Computed values

Compound & Case & Functional & Remark & Result \\
\hline
gaseous Zr(MeCp)2Me & name: methylbis(methylcyclopentadienyl)zirconium & ωB97M-V//ωB97X-D3(BJ) & - & change in the cation's energy on relaxing from the neutral's geometry -0.04 eV \\
aqueous-phase silicon–germanium bond oxidation of Si(OSiH3)(GeH3)2-GeH3 (a model cluster for SiGe covered by its native oxide) with peracetic acid as the oxidizer & oxidation by a one-step mechanism, 1 mol dm⁻³ etchant, 3 explicit water molecules added & LC-ωPBE-D3(BJ)/SMD//B3LYP-D4 & this method missed its lab check & Gibbs energy of the reactant complex relative to the separated reactants (25 °C) 21.7 kJ/mol; Gibbs energy of the transition state relative to the separated reactants (Si-O forms, Ge-O forms, Si-Ge breaks, O-O breaks and H transfer, 25 °C) 117.8 kJ/mol; Gibbs energy of the product complex relative to the separated reactants (25 °C) -426.2 kJ/mol \\